A (100)-oriented surface of orthorhombic GaB₂P₃ in Imm2 (5.1 Å slab) was studied in HISS, where its theoretical E_gap equals 0.86 eV.